DFT results

I adsorbed on clean Cu(100), coverage 3.9 nm⁻², reaction I(g) → I(surface), 1.01 nm² cell
functional: r²SCAN+rVV10
remark: this method missed its lab check
mean reaction energy (from zero up to this coverage): -3.36 eV

β-Si3N4(0001) with 6.0 NH2 per nm² and 6.0 NH per nm², after exchanging 4.0 NH2 per nm² for F, reaction NH2(surface) + HF(g) → F(surface) + NH3(g), 1.50 nm² cell
functional: rev-vdW-DF2//r²SCAN+rVV10
remark: not checked against measurements
mean reaction energy (from zero up to this coverage): -0.96 eV
mean reaction energy (from 2.0 per nm² up to this coverage): -0.92 eV

hydroxylated α-quartz SiO2(0001) (9.7 geminal silanols/nm²) after adsorption of 1.4 HF/nm², reaction HF(g) → HF(surface, split or whole), 1.44 nm² cell
functional: RPBE//r²SCAN+rVV10
remark: not checked against measurements
mean reaction energy (from zero up to this coverage): -0.52 eV
mean reaction energy (from 0.7 per nm² up to this coverage): -0.56 eV

O adsorbed on clean Al(110), coverage 17.8 nm⁻², reaction O(g) → O(surface), 0.90 nm² cell
functional: r²SCAN+rVV10
remark: this method missed its lab check; a rebuilt layer, which a real surface needn't reach
mean reaction energy (from zero up to this coverage): -7.86 eV

(0001)-oriented α-Al2O3 with 2.9 HCl/nm² adsorbed on a previously adsorbate-free surface, reaction HCl(g) → HCl(surface, split or whole), 1.37 nm² cell
functional: rev-vdW-DF2//r²SCAN+rVV10
remark: not checked against measurements
mean reaction energy (from zero up to this coverage): -2.02 eV
mean reaction energy (from 0.7 per nm² up to this coverage): -2.00 eV

O adsorbed on clean RuAl(110), coverage 1.0 nm⁻², reaction H2O(g) → O(surface) + H2(g), 1.00 nm² cell
functional: RPBE//r²SCAN+rVV10
remark: r2SCAN+rVV10 missed its lab check; r2SCAN+rVV10's magnetism here may be an artefact
mean reaction energy (from zero up to this coverage): -0.23 eV

bare buckled-dimer Si(100), p(2×2) cell, following HBr adsorption to 1.7 × 10¹⁴ molecules cm⁻², reaction HBr(g) → HBr(surface, split or whole), 1.18 nm² cell
functional: r²SCAN+rVV10
remark: this method missed its lab check on metals
mean reaction energy (from zero up to this coverage): -3.03 eV
mean reaction energy (from 0.8 per nm² up to this coverage): -3.06 eV

initially bare Rh(100), after adsorbing 3.5 O per nm², reaction O(g) → O(surface), 1.15 nm² cell
functional: rev-vdW-DF2//r²SCAN+rVV10
remark: r2SCAN+rVV10 missed its lab check
mean reaction energy (from zero up to this coverage): -5.28 eV

initially bare monoclinic HfO2(-111), after replacing 1.5 O per nm² by 2 Cl each, reaction O(surface) + Cl2(g) → 2 Cl(surface) + 1/2 O2(g), 1.31 nm² cell
functional: rev-vdW-DF2//r²SCAN+rVV10
remark: not checked against measurements
mean reaction energy (from zero up to this coverage): -1.30 eV

rearranged form of bare β-Ga2O3(010), after replacing 0.7 O per nm² by 2 Cl each, reaction O(surface) + Cl2(g) → 2 Cl(surface) + 1/2 O2(g), 1.37 nm² cell
functional: RPBE//r²SCAN+rVV10
remark: not checked against measurements; a rebuilt layer, which a real surface needn't reach
mean reaction energy (from zero up to this coverage): -1.50 eV

Cl-terminated Si0.5Ge0.5(100)-(2×1) (one Cl per dimer atom) after adsorption of 1.6 O atoms/nm², reaction 1/2 O2(g) → O(surface), 1.23 nm² cell
functional: RPBE//r²SCAN+rVV10
remark: r2SCAN+rVV10 missed its lab check on metals; a rebuilt layer, which a real surface needn't reach; one random arrangement of the alloy
mean reaction energy (from zero up to this coverage): -2.99 eV
mean reaction energy (from 0.8 per nm² up to this coverage): -2.99 eV

TiN(111), with a full layer of O in the places of the next N, after adsorbing 9.7 Cl per nm², reaction Cl(g) → Cl(surface), 0.93 nm² cell
functional: rev-vdW-DF2//r²SCAN+rVV10
remark: not checked against measurements; a rebuilt layer, which a real surface needn't reach
mean reaction energy (from zero up to this coverage): -2.73 eV

F adsorbed on clean InP(110), coverage 20.4 nm⁻², reaction F(g) → F(surface), 1.47 nm² cell
functional: r²SCAN+rVV10
remark: this method missed its lab check on metals; a rebuilt layer, which a real surface needn't reach
mean reaction energy (from zero up to this coverage): -4.36 eV

N adsorbed on clean Ni(100), coverage 8.3 nm⁻², reaction N(g) → N(surface), 0.96 nm² cell
functional: rev-vdW-DF2//r²SCAN+rVV10
remark: r2SCAN+rVV10 missed its lab check; its electronic state is in doubt
mean reaction energy (from zero up to this coverage): -6.06 eV

initially bare C-type (bixbyite) In2O3(111) after HBr adsorption to a surface coverage of 3.4 per square nanometer, reaction HBr(g) → HBr(surface, split or whole), 1.78 nm² cell
functional: RPBE//r²SCAN+rVV10
remark: not checked against measurements
mean reaction energy (from zero up to this coverage): -1.41 eV
mean reaction energy (from 1.7 per nm² up to this coverage): -0.87 eV

initially bare rutile-phase TiO2(110) with O replaced by Cl (2 Cl per O) at an areal density of 2.6 O nm⁻², reaction O(surface) + Cl2(g) → 2 Cl(surface) + 1/2 O2(g), 1.15 nm² cell
functional: RPBE//r²SCAN+rVV10
remark: not checked against measurements; a rebuilt layer, which a real surface needn't reach; sensitive to the slab's thickness
mean reaction energy (from zero up to this coverage): 0.28 eV

initially bare Ge(100), with buckled dimers (p(2×2)), after adsorbing 3.1 H per nm², reaction 1/2 H2(g) → H(surface), 1.28 nm² cell
functional: RPBE//r²SCAN+rVV10
remark: r2SCAN+rVV10 missed its lab check on metals
mean reaction energy (from zero up to this coverage): -0.35 eV
mean reaction energy (from 1.6 per nm² up to this coverage): -0.35 eV

initially clean AlN(10-10) with 6.5 adsorbed HF molecules per nm², reaction HF(g) → HF(surface, split or whole), 0.93 nm² cell
functional: rev-vdW-DF2//r²SCAN+rVV10
remark: not checked against measurements
mean reaction energy (from zero up to this coverage): -3.42 eV
mean reaction energy (from 4.3 per nm² up to this coverage): -3.18 eV

initially bare MgO(100), after adsorbing 2.8 HF per nm², reaction HF(g) → HF(surface, split or whole), 1.41 nm² cell
functional: r²SCAN+rVV10
remark: not checked against measurements; a rebuilt layer, which a real surface needn't reach
mean reaction energy (from zero up to this coverage): -1.61 eV
mean reaction energy (from 0.7 per nm² up to this coverage): -1.76 eV

Cl adsorbed on clean Pt(110), coverage 6.9 nm⁻², reaction 1/2 Cl2(g) → Cl(surface), 0.87 nm² cell
functional: r²SCAN+rVV10
remark: this method missed its lab check; its electronic state is in doubt; r2SCAN+rVV10's magnetism here may be an artefact
mean reaction energy (from zero up to this coverage): -1.93 eV
mean reaction energy (from 4.6 per nm² up to this coverage): -1.43 eV

rearranged form of fluorinated wurtzite ZnO(10-10), with F, after adsorbing 1.5 HF per nm², reaction HF(g) → HF(surface, split or whole), 1.34 nm² cell
functional: rev-vdW-DF2//r²SCAN+rVV10
remark: not checked against measurements; a rebuilt layer, which a real surface needn't reach
mean reaction energy (from zero up to this coverage): -1.17 eV
mean reaction energy (from 0.7 per nm² up to this coverage): -1.18 eV

initially bare Ru(0001), after adsorbing 5.3 S per nm², reaction 1/2 S2(g) → S(surface), 0.76 nm² cell
functional: rev-vdW-DF2//r²SCAN+rVV10
remark: r2SCAN+rVV10 missed its lab check
mean reaction energy (from zero up to this coverage): -3.32 eV
mean reaction energy (from 4.0 per nm² up to this coverage): -2.91 eV